Calculated properties

We ran HSE06 on r2SCAN geometries on an H atom (of a hydroxyl; nearest O at 0.976 and 2.01 Å; its O has In at 2.27 Å (which has 5 O), In at 2.39 Å (6 O), In at 2.43 Å (6 O)) at interstitial H (charge +1; as a hydroxyl; nearest metals In at 2.4 Å, In at 2.5 Å, In at 2.6 Å, In at 2.8 Å and In at 3.3 Å) in In-Zn-O in the amorphous phase (In:Zn at. ratio 5:1) (remark: such values missed their lab check, which had only other elements; a learned potential made the glass) and found that its quadrupole coupling C_Q of ²H is 0.266 MHz and its field-gradient asymmetry η is 0.06.
When interstitial carbon (C_i) diffusion in cubic O3Y2 [Ia-3, No. 206] (path: the lowest for long-range travel, charge +4) is calculated with DFT-PBEsol (remark: not checked against measurements), the migration barrier is 1.83 eV.
We ran rev-vdW-DF2 on an ordered monolayer of the phosphonic acid C12H11O3P (R-PO(OH)2 → RPO3H* + ½ H2, R = biphenyl-4-yl) on adsorbate-free Cu(100) surface (areal density 5.26 nm⁻², 2-molecule supercell) (remark: this kind of calculation missed its lab check; such changes were mostly too negative; a proton has passed between the heads, so the equation gives their average form) and found that its change in work function on coating is -1.66 eV.
When a regular Si-N bond near the interface of nitrided SiO2 on 4H-SiC(11-20) (0.8 Å into the 4H-SiC from interface 1, total charge 0, reaction: Si-N + H2 → Si-H + H-N) is calculated with r2SCAN+rVV10 (remark: one path at one site in one model; not checked against measurements), the energy of the initial state relative to the neutral site alone and H2 in the gas is 0.10 eV, the energy of the transition state relative to the neutral site alone and H2 in the gas is 2.17 eV and the energy of the final state relative to the neutral site alone and H2 in the gas is 1.26 eV.